Computed values

Crystal & Case & Method & Remark & A_iso(¹¹⁵In) [MHz] & Smallest-magnitude eigenvalue of the In-115 hyperfine matrix [MHz] & Principal ¹¹⁵In hyperfine coupling constant of intermediate magnitude [MHz] & Largest-magnitude eigenvalue of the In-115 hyperfine matrix [MHz] \\
\hline
low-density amorphous structure of InGaZnO4 at 5.24 grams per cubic centimetre & In atom (neighbours O at 2.09, 2.15, 2.17 and 2.19 Å; nearest metal Zn at 2.91 Å; 2.23 Å from the defect) at an O vacancy (charge +1; the missing O was bonded to 1 In, 1 Ga and 1 Zn; nearest metals Ga at 1.7 Å, In at 2.2 Å, Zn at 3.0 Å, Zn at 3.4 Å and Zn at 3.8 Å) & LAK on r2SCAN geometries & not checked against measurements; a learned potential made the glass; the isotropic part lacks core polarization; this form is never the stable one in HSE06 & 425 & 383 & 386 & 505 \\